Simulation summary

r²SCAN+rVV10 run on RbClO4 (space group P2_1/m) finished: net magnetization = 0.00 μB per atom